Relaxed structures from a DFT study of Si on C's site near the interface of Al2O3 on 4H-SiC(0001)

They can include metastable forms and reference structures, such as a clean host or a free molecule. Learned potentials proposed many of the starting structures, and made any amorphous part.

A periodic cell (Al50C74H4O81Si76, charge +2), relaxed in r2SCAN:
285
Lattice="11.0974 0 0 -0.4268 11.0892 0 0.2194 0.2714 24.2736" pbc="T T T"
C 8.171 0.772 0.115
C 4.261 4.353 0.064
C 6.529 6.643 0.128
C 3.39 7.515 0.143
C 10.317 3.052 0.212
C 7.307 3.719 0.199
C 0.421 8.181 0.196
C 8.673 8.892 0.247
C 5.58 9.602 0.162
C 0.052 0.061 0.271
C 5.168 1.481 0.304
C 2.575 10.453 0.252
C 2.2 2.307 0.351
C 1.282 5.203 0.361
C 9.459 5.952 0.423
Si 4.726 6.142 0.4
Si 6.483 0.237 0.79
Si 8.6 2.493 0.777
Si 5.605 3.235 0.8
Si 1.684 6.982 0.838
Si 6.889 8.383 0.764
Si 8.995 10.661 0.846
Si 0.448 1.81 0.872
Si 7.726 5.419 0.868
Si 3.92 9.184 0.867
Si 0.868 9.863 0.871
Si 3.481 1.047 0.962
Si 2.632 4.023 0.974
Si 10.696 4.705 1.041
Si 9.903 7.673 0.979
Si 4.697 6.238 2.594
C 6.464 0.27 2.72
C 8.59 2.502 2.723
C 5.587 3.214 2.736
C 6.954 8.476 2.706
C 9.034 10.663 2.749
C 3.452 1.047 2.813
C 0.467 1.762 2.771
C 2.556 3.946 2.836
C 7.754 5.454 2.777
C 1.705 6.961 2.765
C 9.864 7.694 2.838
C 3.862 9.231 2.757
C 0.909 9.9 2.769
C 10.716 4.714 2.878
Si 1.744 0.531 3.42
Si 9.866 1.278 3.399
Si 6.902 1.975 3.373
Si 9.018 4.196 3.442
Si 8.157 7.197 3.425
Si 2.181 8.672 3.425
Si 10.297 9.424 3.422
Si 7.352 10.171 3.383
Si 4.329 10.925 3.414
Si 3.89 2.758 3.45
Si 0.875 3.444 3.466
Si 6.182 4.8 3.501
Si 2.819 5.64 3.536
Si 0.018 6.457 3.468
Si 5.265 8.158 3.461
C 1.749 0.538 5.309
C 9.86 1.287 5.299
C 6.872 2.012 5.278
C 3.888 2.763 5.33
C 0.898 3.485 5.341
C 9 4.23 5.323
C 6.033 4.958 5.336
C 0.043 6.457 5.341
C 8.146 7.199 5.314
C 5.182 7.973 5.33
C 2.185 8.667 5.316
C 10.292 9.425 5.309
C 7.31 10.152 5.284
C 4.316 10.898 5.301
C 2.996 5.707 5.38
Si 6.45 0.287 5.931
Si 3.453 1.031 5.947
Si 8.572 2.506 5.947
Si 4.733 6.226 5.938
Si 9.858 7.704 5.949
Si 0.9 9.904 5.949
Si 9.009 10.654 5.939
Si 0.468 1.762 5.957
Si 5.596 3.232 5.964
Si 2.595 3.976 5.991
Si 10.714 4.726 5.966
Si 7.741 5.48 5.968
Si 1.736 6.961 5.99
Si 6.886 8.444 5.966
Si 3.88 9.183 5.963
C 6.442 0.287 7.81
C 3.459 1.032 7.823
C 0.476 1.765 7.834
C 8.567 2.51 7.827
C 5.605 3.255 7.832
C 10.714 4.726 7.839
C 7.735 5.479 7.831
C 4.745 6.215 7.821
C 9.862 7.7 7.819
C 6.876 8.432 7.837
C 3.883 9.171 7.842
C 0.905 9.896 7.828
C 9.005 10.652 7.817
C 2.608 3.983 7.856
C 1.751 6.945 7.856
Si 8.137 0.781 8.461
Si 5.169 1.525 8.454
Si 2.185 2.26 8.481
Si 10.28 2.992 8.461
Si 7.309 3.768 8.484
Si 4.32 4.487 8.471
Si 1.323 5.215 8.489
Si 9.44 5.983 8.472
Si 6.455 6.705 8.485
Si 3.459 7.445 8.483
Si 0.467 8.176 8.482
Si 8.578 8.929 8.471
Si 5.592 9.657 8.488
Si 2.602 10.406 8.482
Si 10.719 11.125 8.46
C 8.116 0.776 10.349
C 5.171 1.543 10.316
C 10.268 2.98 10.335
C 9.453 5.998 10.333
C 8.572 8.934 10.339
C 10.725 11.111 10.336
C 2.194 2.269 10.38
C 7.316 3.792 10.388
C 4.323 4.483 10.356
C 1.325 5.199 10.381
C 6.46 6.697 10.362
C 3.454 7.435 10.372
C 0.478 8.159 10.365
C 5.582 9.649 10.382
C 2.605 10.416 10.376
Si 0.471 1.754 10.931
Si 8.55 2.498 10.922
Si 8.995 10.652 10.936
Si 6.404 0.287 11.003
Si 3.485 1.055 10.987
Si 5.616 3.259 10.953
Si 2.619 3.994 10.975
Si 10.688 4.721 10.964
Si 4.76 6.212 10.979
Si 1.748 6.912 10.992
Si 9.856 7.717 10.991
Si 6.872 8.418 11.022
Si 3.875 9.157 10.986
Si 0.904 9.876 10.978
Si 7.784 5.534 11.06
H 0.5 1.709 12.403
O 10.583 4.676 12.543
H 4.729 6.187 12.468
O 6.18 0.336 12.627
O 8.426 2.447 12.575
O 5.596 3.19 12.616
O 2.763 4.01 12.648
O 1.83 6.866 12.648
O 9.748 7.895 12.636
O 6.905 8.286 12.617
O 3.755 9.249 12.632
O 0.887 9.68 12.617
O 9.072 10.742 12.564
O 3.628 1.14 12.655
O 8.003 5.703 12.684
Al 4.252 10.823 13.5
Al 3.985 2.891 13.599
Al 8.116 7.44 13.579
Al 9.354 4.127 13.679
Al 2.003 8.485 13.703
Al 10.181 9.441 13.717
Al 9.574 1.058 13.772
Al 6.902 2.374 13.775
Al 2.555 5.437 13.944
O 10.33 2.639 14.136
O 10.511 11.14 14.409
O 7.967 1.04 14.614
O 5.142 1.946 14.648
O 7.738 3.78 14.604
O 8.697 8.93 14.622
O 2.714 10.159 14.614
O 3.934 4.407 14.734
O 2.88 7.102 14.737
O 0.467 8.734 14.788
O 2.066 1.741 14.856
Al 1.124 11.113 14.873
O 1.263 4.584 14.963
Al 0.712 2.84 15.052
O 9.758 5.262 15.051
O 5.159 10.459 15.142
O 7.613 6.839 15.246
Al 7.928 5.154 15.734
Al 6.691 11.182 15.776
Al 0.133 5.523 15.979
Al 3.832 9.623 16.076
Al 8.148 8.398 16.221
Al 4.75 1.389 16.262
Al 4.45 4.419 16.417
Al 2.855 7.177 16.495
O 10.964 2.406 16.623
Al 0.385 8.626 16.609
O 0.609 10.71 16.607
O 0.993 6.898 16.659
O 6.241 4.407 16.755
O 4.545 8.011 16.811
O 6.409 1.382 16.898
O 2.326 8.898 16.875
O 7.375 10.023 16.898
O 3.483 11.131 17.041
O 4.065 2.798 17.13
O 9.709 8.469 17.142
O 8.881 5.067 17.312
O 3.266 5.552 17.271
Al 0.238 0.964 17.551
O 0.336 4.716 17.631
Al 6.859 2.959 17.668
Al 10.032 3.581 17.735
O 7.307 7.458 17.718
Al 1.922 10.474 17.861
O 8.533 2.619 18.067
Al 5.641 7.786 18.183
Al 8.666 6.49 18.342
O 1.844 1.143 18.373
Al 1.87 5.192 18.389
O 9.674 11.23 18.544
Al 3.287 2.149 18.568
O 0.578 9.091 18.598
Al 7.117 10.327 18.67
Al 9.896 9.094 18.947
O 5.543 9.49 18.872
O 10.623 2.63 19.226
O 2.386 3.587 19.198
O 6.179 3.457 19.341
O 4.614 1.204 19.441
Al 9.153 1.472 19.384
O 9.843 7.256 19.404
O 2.662 10.061 19.39
O 5.381 6.453 19.486
O 7.367 0.821 19.561
O 8.192 9.325 19.597
Al 4.304 10.492 19.625
O 1.68 6.45 19.671
O 8.162 5.509 19.751
Al 1.773 8.414 19.787
Al 6.5 5.11 19.904
Al 1.016 2.839 20.077
Al 5.946 2.027 20.412
O 3.404 8.148 20.514
Al 9.45 6.288 20.89
O 1.501 1.363 21.023
Al 4.415 6.884 20.983
O 10.21 9.704 20.96
O 9.613 1.169 21.198
O 0.686 4.174 21.176
Al 1.495 5.816 21.402
Al 8.52 9.203 21.379
O 4.521 10.352 21.403
Al 11.15 0.272 21.467
O 1.359 9.055 21.477
O 4.399 2.527 21.571
O 3.413 5.481 21.579
O 8.295 7.42 21.646
O 6.464 5.147 21.75
O 11.017 6.827 21.739
O 7.192 2.334 21.792
O 5.683 7.862 21.862
Al 3.016 9.373 21.927
O 9.25 4.688 22.015
O 7.267 10.355 21.965
Al 2.971 1.422 22.087
Al 8.253 0.942 22.361
Al 3.895 4.018 22.531
Al 7.656 3.954 22.491
Al 6.916 6.79 22.477
Al -0.013 8.523 22.491
Al 5.744 9.599 22.451
Al 10.844 4.183 22.709
O 2.743 10.953 23.013
O 0.383 0.321 23.131
O 3.408 8.105 23.051
O 9.356 9.128 23.117
O 2.564 2.783 23.153
O 1.232 5.236 23.215
H 5.355 1.743 23.482
H 9.737 6.276 23.609

A periodic cell (Al50C74H4O81Si76, charge +2), relaxed in r2SCAN:
285
Lattice="11.0974 0 0 -0.4268 11.0892 0 0.2194 0.2714 24.2736" pbc="T T T"
C 8.228 0.781 0.118
C 4.344 4.317 0.075
C 6.595 6.649 0.107
C 0.105 0.097 0.247
C 10.374 3.086 0.203
C 7.372 3.73 0.173
Si 4.866 6.049 0.229
C 0.543 8.19 0.192
C 5.686 9.637 0.243
C 5.233 1.481 0.32
C 8.741 8.902 0.266
C 2.589 10.554 0.309
C 2.258 2.357 0.352
C 1.332 5.237 0.371
C 9.528 5.978 0.407
Si 3.956 9.092 0.717
Si 6.538 0.238 0.835
Si 8.655 2.506 0.768
Si 5.684 3.218 0.809
Si 7.8 5.431 0.848
Si 6.938 8.416 0.786
Si 0.5 1.85 0.874
C 3.672 7.175 0.887
Si 0.917 9.876 0.905
Si 9.027 10.668 0.871
Si 3.536 1.097 0.996
Si 2.677 4.06 0.976
Si 1.774 6.962 0.96
Si 9.979 7.688 0.985
Si 10.748 4.731 1.053
Si 4.556 6.416 2.514
C 6.488 0.318 2.749
C 8.613 2.533 2.714
C 5.616 3.253 2.724
C 7.775 5.489 2.749
C 6.963 8.501 2.717
C 3.841 9.314 2.733
C 3.467 1.119 2.833
C 0.489 1.804 2.768
C 2.578 4.008 2.836
C 1.629 7.003 2.847
C 9.86 7.731 2.839
C 0.908 9.949 2.781
C 9.054 10.695 2.757
C 10.723 4.75 2.886
Si 1.76 0.581 3.425
Si 9.879 1.319 3.397
Si 6.915 2.029 3.374
Si 3.911 2.825 3.449
Si 9.016 4.236 3.428
Si 6.129 4.918 3.373
Si 8.155 7.229 3.417
Si 2.189 8.721 3.44
Si 10.3 9.452 3.436
Si 7.357 10.206 3.393
Si 4.332 10.97 3.416
Si 0.89 3.494 3.465
Si -0.013 6.497 3.502
Si 5.25 8.261 3.454
Si 2.785 5.714 3.562
C 1.755 0.577 5.311
C 9.866 1.323 5.298
C 6.879 2.06 5.278
C 3.893 2.813 5.327
C 0.901 3.524 5.342
C 8.995 4.266 5.314
C 6.009 5.029 5.261
C 8.146 7.234 5.307
C 5.179 8.021 5.314
C 2.183 8.709 5.33
C 10.294 9.456 5.318
C 7.316 10.19 5.288
C 4.32 10.945 5.308
C 2.989 5.752 5.394
C 0.025 6.49 5.367
Si 6.454 0.335 5.926
Si 3.461 1.077 5.942
Si 8.575 2.545 5.94
Si 5.602 3.295 5.93
Si 7.724 5.513 5.934
Si 4.729 6.267 5.917
Si 9.015 10.691 5.939
Si 0.472 1.799 5.954
Si 2.596 4.016 5.991
Si 10.704 4.757 5.967
Si 1.725 6.998 5.997
Si 9.849 7.735 5.958
Si 6.887 8.479 5.957
Si 3.88 9.23 5.962
Si 0.902 9.943 5.953
C 6.445 0.323 7.806
C 3.459 1.069 7.819
C 0.476 1.796 7.831
C 8.568 2.542 7.823
C 5.607 3.299 7.811
C 10.709 4.753 7.84
C 7.726 5.509 7.811
C 4.743 6.251 7.806
C 9.854 7.731 7.826
C 6.872 8.465 7.829
C 3.884 9.205 7.839
C 0.903 9.93 7.83
C 9.006 10.683 7.817
C 2.606 4.017 7.856
C 1.744 6.978 7.862
Si 5.17 1.566 8.438
Si 8.137 0.815 8.456
Si 2.183 2.293 8.476
Si 10.278 3.021 8.457
Si 7.306 3.8 8.473
Si 4.321 4.522 8.459
Si 1.315 5.244 8.489
Si 9.43 6.008 8.465
Si 6.45 6.736 8.47
Si 3.457 7.476 8.475
Si 0.46 8.209 8.482
Si 8.572 8.96 8.467
Si 5.592 9.693 8.48
Si 2.601 10.44 8.475
Si 10.718 11.158 8.46
C 8.118 0.801 10.346
C 5.171 1.57 10.303
C 10.267 3.001 10.329
C 4.322 4.508 10.349
C 9.446 6.015 10.33
C 6.454 6.725 10.347
C 8.567 8.957 10.334
C 10.724 11.137 10.337
C 2.191 2.292 10.373
C 7.314 3.813 10.383
C 1.315 5.219 10.383
C 3.451 7.461 10.364
C 0.472 8.185 10.362
C 5.583 9.681 10.377
C 2.604 10.44 10.367
Si 0.47 1.779 10.93
Si 8.555 2.52 10.917
Si 5.615 3.281 10.946
Si 8.996 10.67 10.93
Si 6.407 0.318 10.994
Si 3.483 1.075 10.971
Si 2.618 4.015 10.964
Si 10.677 4.736 10.97
Si 4.758 6.237 10.971
Si 1.742 6.936 10.978
Si 9.85 7.733 10.978
Si 6.868 8.441 11.017
Si 3.878 9.182 10.975
Si 0.904 9.9 10.977
Si 7.772 5.557 11.05
H 0.497 1.737 12.404
O 10.549 4.647 12.548
H 4.731 6.21 12.46
O 6.194 0.392 12.627
O 3.622 1.149 12.641
O 8.446 2.453 12.574
O 5.595 3.183 12.612
O 2.764 4.006 12.637
O 1.812 6.88 12.63
O 9.736 7.891 12.623
O 6.894 8.307 12.612
O 3.777 9.274 12.619
O 0.896 9.703 12.616
O 9.073 10.734 12.56
O 7.958 5.727 12.671
Al 4.256 10.844 13.5
Al 3.999 2.865 13.576
Al 8.088 7.418 13.564
Al 6.89 2.309 13.744
Al 9.35 4.041 13.687
Al 1.999 8.454 13.682
Al 10.155 9.411 13.7
Al 9.574 1.013 13.793
Al 2.549 5.376 13.95
O 10.33 2.583 14.187
O 10.484 11.085 14.44
O 7.962 1 14.609
O 5.113 1.872 14.635
O 7.715 3.729 14.589
O 8.68 8.897 14.614
O 2.718 10.113 14.608
O 3.927 4.341 14.729
O 2.873 7.036 14.716
O 0.456 8.697 14.742
O 2.05 1.642 14.888
Al 1.108 11.021 14.866
O 1.256 4.506 14.967
Al 0.721 2.756 15.096
O 9.736 5.191 15.056
O 5.151 10.429 15.14
O 7.617 6.796 15.24
Al 7.918 5.1 15.716
Al 6.689 11.142 15.774
Al 0.112 5.448 15.965
Al 3.823 9.549 16.049
Al 8.152 8.355 16.213
Al 4.732 1.296 16.259
Al 4.43 4.324 16.411
Al 2.833 7.1 16.473
Al 0.366 8.563 16.547
O 0.957 6.835 16.614
O 0.617 10.587 16.606
O 11.012 2.311 16.69
O 6.212 4.333 16.755
O 4.529 7.953 16.78
O 2.292 8.804 16.806
O 6.394 1.332 16.899
O 7.372 9.978 16.888
O 4.011 2.7 17.111
O 9.715 8.451 17.128
O 3.508 11.013 17.087
O 3.247 5.47 17.233
O 8.837 4.972 17.32
Al 0.274 0.826 17.556
O 0.307 4.659 17.619
Al 6.871 2.905 17.67
O 7.299 7.398 17.696
Al 10.03 3.497 17.763
Al 1.936 10.282 17.887
O 8.539 2.524 18.073
Al 5.639 7.753 18.135
Al 1.861 5.109 18.35
Al 8.627 6.403 18.333
O 1.871 0.927 18.431
Al 3.236 2.05 18.556
O 9.681 11.17 18.555
O 0.569 9.064 18.668
Al 7.111 10.288 18.656
O 5.555 9.431 18.852
Al 9.871 9.039 18.951
O 2.337 3.495 19.156
O 10.588 2.635 19.316
O 6.169 3.417 19.338
O 9.841 7.177 19.345
O 2.841 9.61 19.292
O 4.575 1.158 19.439
Al 9.181 1.401 19.428
O 5.28 6.461 19.47
O 7.349 0.772 19.566
O 1.769 6.408 19.579
O 8.156 9.263 19.574
Al 4.315 10.46 19.559
O 8.092 5.512 19.768
Al 6.433 5.086 19.903
Al 1.674 8.329 19.886
Al 0.987 2.87 20.149
Al 5.973 1.971 20.406
Al 9.478 6.304 20.87
O 10.134 9.571 20.932
O 1.538 1.398 21.045
Al 4.324 6.871 20.969
O 9.67 0.983 21.198
O 0.754 4.262 21.187
O 2.885 7.849 21.196
O 4.431 10.33 21.317
Al 1.627 5.913 21.4
Al 8.439 9.199 21.373
Al -0.211 11.177 21.433
O 1.246 9.596 21.512
O 4.473 2.5 21.588
O 3.493 5.384 21.561
O 0.054 6.985 21.61
O 8.311 7.41 21.652
O 7.279 2.307 21.762
O 6.473 5.101 21.753
O 5.611 7.785 21.818
O 9.322 4.744 21.996
O 7.154 10.295 21.979
Al 2.997 1.497 22.097
Al 2.927 9.536 22.057
Al 8.281 0.856 22.356
Al 6.908 6.774 22.422
Al 7.729 3.936 22.457
Al 4.007 3.99 22.537
Al -0.022 8.605 22.473
Al 5.546 9.548 22.552
Al 10.92 4.255 22.719
O 0.347 0.364 23.14
O 9.372 9.155 23.126
O 2.716 11.125 23.109
O 2.605 2.869 23.154
O 1.252 5.372 23.219
O 3.912 8.931 23.319
H 5.411 1.726 23.5
H 9.804 6.309 23.593

A periodic cell (Al50C74H4O81Si76, charge +3, net moment 1 μB), relaxed in r2SCAN:
285
Lattice="11.0974 0 0 -0.4268 11.0892 0 0.2194 0.2714 24.2736" pbc="T T T"
C 8.165 0.777 0.118
C 4.263 4.357 0.063
C 6.542 6.659 0.129
C 3.398 7.511 0.139
C 0.059 0.014 0.242
C 10.307 3.051 0.201
C 7.302 3.727 0.198
C 0.43 8.169 0.185
C 8.709 8.892 0.232
C 5.581 9.61 0.164
C 2.576 10.451 0.249
C 5.162 1.484 0.303
C 2.195 2.296 0.34
C 1.284 5.198 0.358
C 9.46 5.953 0.422
Si 4.728 6.15 0.397
Si 6.47 0.244 0.799
Si 8.588 2.507 0.783
Si 5.6 3.239 0.803
Si 1.695 6.973 0.834
Si 6.87 8.397 0.783
Si 0.433 1.826 0.86
Si 7.727 5.425 0.872
Si 3.917 9.18 0.866
Si 0.882 9.837 0.881
Si 8.961 10.694 0.88
Si 3.476 1.044 0.963
Si 2.63 4.021 0.97
Si 10.699 4.708 1.039
Si 9.926 7.665 0.989
Si 4.701 6.234 2.593
C 6.461 0.27 2.723
C 8.586 2.502 2.723
C 5.587 3.21 2.736
C 6.955 8.477 2.709
C 3.449 1.047 2.812
C 0.459 1.748 2.753
C 2.555 3.941 2.831
C 7.756 5.453 2.777
C 1.704 6.956 2.762
C 9.865 7.691 2.841
C 3.861 9.234 2.756
C 0.908 9.893 2.77
C 9.028 10.659 2.753
C 10.715 4.709 2.875
Si 1.743 0.526 3.417
Si 9.858 1.284 3.404
Si 6.895 1.978 3.374
Si 3.888 2.758 3.449
Si 9.016 4.199 3.441
Si 8.155 7.193 3.426
Si 2.182 8.666 3.425
Si 10.297 9.418 3.425
Si 7.338 10.172 3.393
Si 4.322 10.925 3.415
Si 0.874 3.441 3.458
Si 6.178 4.8 3.499
Si 2.818 5.638 3.53
Si 0.021 6.454 3.468
Si 5.256 8.157 3.459
C 1.746 0.536 5.305
C 9.858 1.286 5.298
C 6.871 2.011 5.279
C 3.887 2.762 5.328
C 0.895 3.479 5.335
C 8.999 4.228 5.322
C 6.032 4.956 5.336
C 0.042 6.454 5.34
C 8.145 7.197 5.313
C 5.18 7.971 5.329
C 2.183 8.665 5.315
C 10.29 9.423 5.309
C 7.308 10.152 5.288
C 4.313 10.897 5.301
C 2.995 5.705 5.375
Si 6.447 0.287 5.932
Si 3.452 1.031 5.944
Si 8.569 2.506 5.946
Si 4.732 6.222 5.934
Si 9.856 7.701 5.947
Si 0.899 9.902 5.947
Si 9.008 10.652 5.939
Si 0.467 1.76 5.955
Si 5.594 3.232 5.962
Si 2.594 3.973 5.985
Si 10.712 4.723 5.962
Si 7.739 5.477 5.965
Si 1.736 6.958 5.987
Si 6.883 8.44 5.964
Si 3.879 9.182 5.962
C 6.441 0.286 7.811
C 3.457 1.031 7.821
C 0.475 1.763 7.832
C 8.566 2.509 7.827
C 5.603 3.254 7.832
C 10.713 4.724 7.837
C 7.734 5.478 7.83
C 4.743 6.213 7.818
C 9.861 7.699 7.818
C 6.875 8.431 7.835
C 3.881 9.169 7.84
C 0.904 9.895 7.826
C 9.004 10.651 7.817
C 2.605 3.981 7.852
C 1.749 6.943 7.854
Si 8.134 0.781 8.462
Si 5.165 1.526 8.454
Si 2.183 2.26 8.48
Si 10.277 2.992 8.46
Si 7.305 3.767 8.484
Si 4.317 4.486 8.47
Si 1.321 5.215 8.488
Si 9.437 5.983 8.471
Si 6.451 6.704 8.483
Si 3.457 7.444 8.482
Si 0.465 8.175 8.481
Si 8.576 8.929 8.47
Si 5.589 9.657 8.486
Si 2.6 10.406 8.481
Si 10.717 11.125 8.459
C 8.115 0.775 10.349
C 5.171 1.541 10.315
C 10.268 2.978 10.335
C 9.452 5.998 10.332
C 8.571 8.934 10.338
C 10.726 11.11 10.335
C 2.195 2.267 10.378
C 7.314 3.792 10.388
C 4.321 4.481 10.355
C 1.323 5.196 10.38
C 6.458 6.697 10.359
C 3.453 7.432 10.371
C 0.479 8.157 10.363
C 5.58 9.647 10.378
C 2.606 10.414 10.374
Si 0.475 1.751 10.934
Si 8.552 2.496 10.927
Si 8.999 10.651 10.941
Si 6.407 0.282 11.008
Si 3.487 1.05 10.991
Si 5.616 3.255 10.958
Si 2.62 3.99 10.979
Si 10.69 4.716 10.966
Si 4.761 6.206 10.983
Si 1.749 6.908 10.995
Si 9.86 7.713 10.995
Si 6.875 8.415 11.025
Si 3.877 9.151 10.989
Si 0.907 9.872 10.981
Si 7.785 5.532 11.065
H 0.504 1.707 12.406
O 10.574 4.681 12.544
H 4.733 6.184 12.471
O 6.178 0.328 12.626
O 8.426 2.45 12.576
O 5.594 3.188 12.618
O 2.761 4.008 12.649
O 1.831 6.864 12.649
O 9.749 7.896 12.637
O 6.902 8.287 12.617
O 3.755 9.245 12.633
O 0.889 9.676 12.617
O 9.075 10.744 12.566
O 3.629 1.136 12.657
O 7.998 5.711 12.684
Al 4.252 10.819 13.503
Al 3.978 2.886 13.608
Al 8.116 7.444 13.582
Al 9.358 4.123 13.69
Al 2.005 8.484 13.707
Al 10.186 9.441 13.722
Al 9.578 1.057 13.778
Al 6.902 2.38 13.781
Al 2.559 5.439 13.949
O 10.337 2.639 14.137
O 10.52 11.142 14.408
O 7.969 1.043 14.613
O 5.146 1.948 14.65
O 7.742 3.783 14.605
O 8.697 8.935 14.619
O 2.716 10.162 14.615
O 3.935 4.408 14.734
O 2.882 7.104 14.739
O 2.079 1.753 14.85
O 0.469 8.73 14.789
Al 1.133 11.125 14.875
O 1.264 4.588 14.964
Al 0.719 2.845 15.054
O 9.761 5.262 15.058
O 5.158 10.462 15.145
O 7.616 6.842 15.248
Al 7.927 5.157 15.736
Al 6.693 11.185 15.773
Al 0.137 5.527 15.982
Al 3.833 9.627 16.079
Al 8.149 8.401 16.218
Al 4.755 1.392 16.264
Al 4.454 4.423 16.416
Al 2.859 7.179 16.497
O 10.973 2.408 16.625
Al 0.393 8.626 16.606
O 0.618 10.724 16.608
O 0.998 6.9 16.665
O 6.245 4.411 16.752
O 4.546 8.017 16.812
O 6.413 1.383 16.902
O 2.327 8.902 16.878
O 7.378 10.028 16.895
O 3.483 11.137 17.045
O 4.07 2.801 17.13
O 9.714 8.477 17.133
O 8.877 5.063 17.318
O 3.271 5.554 17.272
Al 0.245 0.97 17.558
O 0.338 4.718 17.634
Al 6.867 2.964 17.662
Al 10.036 3.582 17.735
O 7.309 7.463 17.718
Al 1.925 10.479 17.863
O 8.539 2.615 18.063
Al 5.642 7.79 18.182
Al 8.66 6.487 18.341
O 1.845 1.15 18.397
Al 1.874 5.194 18.388
Al 3.294 2.155 18.567
O 0.578 9.097 18.599
O 9.69 11.23 18.561
Al 7.11 10.337 18.66
Al 9.894 9.089 18.923
O 5.544 9.495 18.877
O 10.625 2.631 19.231
O 2.392 3.588 19.206
O 6.188 3.46 19.338
O 4.616 1.208 19.449
Al 9.158 1.476 19.383
O 9.839 7.261 19.398
O 2.663 10.067 19.392
O 5.382 6.458 19.487
O 7.372 0.825 19.567
O 8.193 9.336 19.581
Al 4.304 10.495 19.629
O 1.686 6.454 19.669
O 8.158 5.521 19.759
Al 1.78 8.415 19.778
Al 6.497 5.114 19.903
Al 1.021 2.834 20.078
Al 5.96 2.03 20.404
O 3.409 8.156 20.513
Al 9.453 6.294 20.884
Al 4.418 6.891 20.982
O 10.2 9.681 20.987
O 1.488 1.36 21.066
O 9.62 1.164 21.203
O 0.687 4.174 21.172
Al 8.499 9.208 21.348
Al 11.149 0.255 21.436
Al 1.503 5.813 21.395
O 4.513 10.366 21.414
O 1.36 9.067 21.464
O 4.414 2.538 21.57
O 3.417 5.487 21.579
O 11.021 6.826 21.734
O 8.311 7.436 21.658
O 7.2 2.339 21.794
O 6.464 5.156 21.752
O 5.692 7.871 21.858
Al 3.014 9.375 21.924
O 9.248 4.701 22.016
O 7.265 10.358 21.966
Al 3.007 1.427 22.076
Al 8.252 0.946 22.356
Al 3.904 4.027 22.529
Al 7.656 3.962 22.49
Al 6.922 6.798 22.475
Al -0.002 8.518 22.472
Al 5.739 9.602 22.453
Al 10.842 4.198 22.7
O 3.413 8.113 23.047
O 2.708 10.958 23.016
O 2.573 2.777 23.149
O 9.328 9.123 23.147
O -0.148 11.256 23.142
O 1.233 5.234 23.211
H 5.356 1.745 23.482
H 9.738 6.282 23.608
